Computed values

Formula, Symmetry, System, Functional, Remark, Result
neutral Co atom interacting with a neutral Pb atom in vacuum, -, "lowest state identified, atoms colliding head-on, vs. initial relative kinetic energy", scalar-relativistic ωB97M-V, not checked against measurements, minimum approach distance at an energy of 300 eV 0.899 angstrom; minimum approach distance at an energy of 1000 eV 0.664 angstrom; minimum approach distance at an energy of 3000 eV 0.4864 angstrom
reaction Rh(CH2CHCCH2)(Cp)* → Rh(Cp)* + CH2CHCCH2* on Rh(211), -, -, RPBE//rev-vdW-DF2, -, energy barrier for the surface reaction from the adsorbed initial state 0.05 eV
"dissociative electron ionisation of an isolated AsO2F molecule into AsO2⁺, atomic fluorine and 2 outgoing electrons", -, -, ωB97M-V//ωB97X-D3(BJ), not checked against measurements, thermodynamic threshold (T = 0 K) 14.29 eV
4H-SiC, P63mc, "interstitial W, net spin 0 μB at charge +4 and 1 μB at charge +3", DD-r²SCAN, an unsure charge correction; such values missed their lab check, "E(q = +4, R_eq of q = +3) − E(q = +4, R_eq of q = +4) 0.51 eV; dimensionless Huang–Rhys coupling constant S for the defect relaxing in charge state +4 from its charge +3 geometry 17; effective phonon frequency ħΩ for charge state +4 in the +4/+3 configuration coordinate diagram 26 meV; E(q = +3, R_eq of q = +4) − E(q = +3, R_eq of q = +3) 0.60 eV; dimensionless Huang–Rhys coupling constant S for the defect relaxing in charge state +3 from its charge +4 geometry 20; effective phonon frequency ħΩ for charge state +3 in the +4/+3 configuration coordinate diagram 26 meV"
neutral Zn atom interacting with a neutral Hg atom in vacuum, -, "different orbitals for different spins, lowest state found", scalar-relativistic LDA, unlike r2SCAN's, 2M_S at R = 1.3 Å 0.00
SiH2N(C(CH3)(NCH3))(CH3)* on Ir(111), -, -, rev-vdW-DF2, this method missed its lab check, "formation energy relative to CH4(g), NH3(g), SiH4(g) and H2(g) 1.15 eV"
an O vacancy in amorphous In-Ga-Zn oxide (In:Ga:Zn = 5:1:3), -, -, DD-PBE0, a learned potential made the glass; not checked against measurements, "σ(E_m) for long-range migration from the deepest site, over samples, q = +2 0.20 eV"
amorphous InGaZnO4 with a low mass density of 5.53 g cm⁻³, -, "O atom (bonded to 4 In; to 3 In without the defect; 3.69 Å from the defect) at an O vacancy (charge 0; the missing O was bonded to 3 In; nearest metals In at 1.8 Å, In at 2.3 Å, In at 2.3 Å, Ga at 3.6 Å and Zn at 3.6 Å)", r2SCAN, such values missed their lab check; a learned potential made the glass, ¹⁷O NMR quadrupolar coupling parameter C_Q 3.82 MHz; EFG tensor asymmetry 0.78
"NH2* on O-precovered Ru(0001), 7.9 O nm⁻²", -, in-plane cell area 1.02 nm², optB88-vdW//rev-vdW-DF2, the same calculation in rev-vdW-DF2 missed its lab check on clean surfaces, formation energy w.r.t. NH3(g) + H2(g) -0.43 eV; change in adsorption energy relative to the clean surface (positive = weaker binding) 0.30 eV
gaseous AlEt3, -, name: triethylaluminium, PBE0-D3(BJ)//ωB97X-D3(BJ), not checked against measurements; the ion is at best metastable, AEA 0.12 eV; VDE (anion) 0.81 eV
"amorphous multicomponent oxide with In, Ga and Zn cations in a mole ratio of 4:2:3", -, "H atom (neighbours Zn at 1.70 Å (which has 4 O), Zn at 1.71 Å (3 O); nearest O at 2.77 and 2.99 Å) at an O vacancy holding one H (charge +1; as H on metal; the missing O was bonded to 1 In, 1 Ga and 2 Zn; nearest metals Zn at 1.9 Å, Zn at 2.0 Å, Ga at 2.9 Å, Ga at 3.0 Å and In at 3.7 Å)", HSE06 on r²SCAN geometries, "such values missed their lab check, which had only other elements; a learned potential made the glass; includes a lasting rearrangement of the glass", ²H quadrupolar coupling constant (C_Q) -0.041 MHz; EFG tensor asymmetry 0.73
Si(110) with all other surface sites terminated by H, -, "reaction SiH2CH3* + H* → SiH2* + CH4(g) (elimination from an adsorbed fragment; the group's CH3 leaves with the other site's H) at two bonded surface atoms (Ge-SiH2CH3 and Ge-H), in-plane supercell area of 1.25 nm²", rev-vdW-DF2//r²SCAN+rVV10, not checked against measurements, activation barrier (from the start of the path) 2.37 eV
amorphous In-Ga oxide (In:Ga = 1:5), -, "Ga atom (bonded to 4 O; to 5 O without the defect; 2.22 Å from the defect) at an O vacancy holding one H (charge +1; as H on metal; the missing O was bonded to 3 Ga; nearest metals Ga at 2.0 Å, Ga at 2.2 Å, Ga at 2.7 Å, Ga at 3.0 Å and Ga at 3.3 Å)", LAK on r²SCAN geometries, such values missed their lab check; a learned potential made the glass; includes a lasting rearrangement of the glass, ⁷¹Ga quadrupolar coupling constant C_Q -25.2 MHz
GaN, -, "O_i defect, charge -2, atom: N with 4 Ga at 1.88 to 2.02 Å, 2.5 Å from the defect", r2SCAN, -, N Bader charge q (ground state) -1.62 e; N Bader charge variation ΔQ with respect to the perfect lattice -0.01 e
decomposition of CH3OH* to CH2OH* + H* on the (110) surface of molybdenum precovered with ethylbenzene at 1.7 molecules per square nanometer, -, "1.75 nm² cell, PhEt: ethylbenzene", rev-vdW-DF2, the search may have missed a lower arrangement of the layer, length of the breaking C-H bond in the transition state 1.45 angstrom; magnitude of the imaginary frequency at the transition state in the rigid-slab approximation 1074 cm^-1; net atomic Bader charges summed over the adsorbate in the transition state -0.42 e; ZPE difference between transition state and initial state -0.17 eV
Hf5Ge3, "P63/mcm, hexagonal", r2SCAN-optimized geometry, PBEsol, -, "(ρ₀λ)_a, constant mean free path 30.6 ×10⁻¹⁶ Ω m²; (ρ₀λ)_c, constant mean free path 15.8 ×10⁻¹⁶ Ω m²; ratio λ/⟨σ⟩ of mean free path to direction-averaged conductivity (constant λ) 23.4 ×10⁻¹⁶ Ω m²"
Cu, "Fm-3m, cubic", "Ru diffusion via vacancies, Cu-site substitutional–vacancy pair, vacancy also on the Cu site", PBEsol on r²SCAN geometries, the same calculation in r2SCAN missed its lab check on differences between solutes, "E_a for diffusion, equilibrium c_v 2.54 eV; extrinsic diffusion activation energy (fixed vacancy concentration) 1.28 eV"
neutral Ar atom interacting with a neutral I atom in vacuum, -, "lowest-lying state found, taken as positive with the positive pole at I", scalar-relativistic r²SCAN, -, μ(R = 3.25 Å) -0.52 D; μ(R = 3.5 Å) -0.32 D
"dissociative electron ionisation of an isolated CH2Br2 molecule into CHBr2⁺, atomic hydrogen and 2 outgoing electrons", -, -, B2GP-PLYP-D3(BJ)//ωB97X-D3(BJ), this method's mean absolute error is over its lab check's limit, thermodynamic threshold (T = 0 K) 12.07 eV
amorphous In-Ga oxide (In:Ga = 3:1), -, "O atom (bonded to 4 In at 2.10 to 2.30 Å), defect-free, quenched sample 4", LAK on r²SCAN geometries, such values missed their lab check; a learned potential made the glass, ¹⁷O NMR quadrupolar coupling parameter C_Q -1.71 MHz
cation-codoped polar orthorhombic HfO2 containing Ba (3.12% of cation sites) and Nb (6.25% of cation sites), -, "fully relaxed Hf29Nb2BaO64 supercell, one special quasi-random structure", r2SCAN, not checked against measurements, a-axis length 5.269 angstrom; unit-cell parameter b 5.050 angstrom; c 5.082 angstrom
"amorphous multicomponent oxide with In, Ga and Zn cations in a mole ratio of 1:1:2", -, "O atom (bonded to 2 In, 1 Ga and 1 Zn; 2.68 Å from the defect) at interstitial H (charge +1; as a hydroxyl; nearest metals Ga at 2.3 Å, Zn at 2.4 Å, Zn at 2.5 Å, Zn at 2.6 Å and In at 3.1 Å)", LAK on r²SCAN geometries, such values missed their lab check; a learned potential made the glass, ¹⁷O NMR quadrupolar coupling parameter C_Q 1.38 MHz
scission of chemisorbed W(C6H6) into adsorbed W and adsorbed C6H6 on tetragonal WSi2(112) terminated by Si, -, -, r²SCAN+rVV10//rev-vdW-DF2, "the same calculation in rev-vdW-DF2 missed its lab check; only an estimate, as no saddle converged", energy barrier for the surface reaction from the adsorbed initial state 2.57 eV
Si–F cleavage through HF-assisted water attack on Si(OH)F2-F in aqueous solution, -, "explicit solvation by 3 further H2O, 1 mol dm⁻³ etchant, associative mechanism as an alternative to the lowest route found", LC-ωPBE-D3(BJ)/SMD//B3LYP-D4, this method missed its lab check, ΔG‡ at 25 °C (maximum rise in G from the reactants or any prior minimum) 64.0 kJ/mol
surface reaction CHC(CH)N(a) → CHCCH(a) + N(a) on the Si termination of CoSi2(111) in the presence of 16.1 preadsorbed Si atoms per nm², -, in-plane cell area 1.12 nm², harmonic transition-state theory on RPBE//rev-vdW-DF2, "the surface itself rearranges; the products may have a lower form, or attract", log10 of the backward rate constant in site⁻¹ s⁻¹ at 300 °C and unit coverages 2.0
Σ35 (513)[11-2] symmetric tilt grain boundary in rock-salt TaC, -, -, r2SCAN, not checked against measurements, interfacial energy of the grain boundary 2.34 J/m²; excess volume per unit area 0.24 angstrom
pristine α-Al2O3(0001), -, "Cl atom (bonded to Ta, and to Al of the surface; one of 3 alike) of intact adsorbed TaCl5, at a coverage of 0.73/nm²", PBEsol ΔSCF on r²SCAN+rVV10 geometries, not checked against measurements, Cl 2p3/2 core-electron binding energy shift (ΔCEBE) from Cl attached to Ta by a bond of 2.32 Å in gaseous TaCl5 -0.81 eV
oxidation of the Si-Si linkage in Si(SiH3)2(OH)-SiH3 (a molecular model of silicon) in aqueous media with H2O2 as the oxidant, -, "1 further explicit water, etchant at 1 mol/L, an alternative to the lowest path found, one-step oxidation", ωB97M-V/C-PCM//B3LYP-D4, "this method missed its lab check; probably too high, as this functional overestimates saddles with a long O-O bond", ΔG‡ at 25 °C (maximum rise in G from the reactants or any prior minimum) 135.9 kJ/mol
bixbyite In2O3, Ia-3, "N on O's site next to interstitial H, charge +1, spin 1/2, about C1 symmetry, nucleus: O with 4 In at 2.15 to 2.23 Å, 2.82 Å from the atom with the most spin", HSE06, this charge is never the stable one, isotropic hyperfine interaction with the oxygen-17 nucleus -12.7 MHz; A_dip(¹⁷O) (A∥ = A_iso + 2A_dip) -7.59 MHz; ¹⁷O NQCC 1.04 MHz; asymmetry parameter of the electric-field-gradient (EFG) tensor 0.34; net unpaired spin inside the atomic Voronoi polyhedron 0.042 electrons; s-projected spin magnetization within the atom's PAW sphere 0.002 electrons
electron-impact ion-pair formation from gas-phase MnBr2 giving MnBr⁺ and Br⁻, -, -, ωB97M-V//ωB97X-D3(BJ), not checked against measurements, thermodynamic threshold (T = 0 K) 8.38 eV
clean (110) surface of InP, -, "etch step *In + *PH2 + HCl(g) → *In-Cl + PH3(g) (HCl turning PH2 into PH3; once the site has reacted with 2 HCl), surface area of 1.47 nm² per cell", HSE06-D3(BJ)//r²SCAN+rVV10, not checked against measurements; the reference surface relaxed to a lower form, "energy of adsorption before the reaction step (negative if bound) -0.74 eV; energy change of reaction, separated reactants to products after desorption -0.12 eV; reaction energy ΔE = E(separated products) − E(separated reactants), best site found -0.47 eV; final-state energy before desorption, relative to the separated reactants -0.37 eV"
"layered hexagonal phase of AlN containing magnesium at 33.3% and vanadium at 16.7% of the cation sites, constrained to stay flat", -, "fully relaxed Al24Mg16V8N48 supercell, one special quasi-random structure", LDA, not checked against measurements, ΔE relative to wurtzite -6.2 meV per formula unit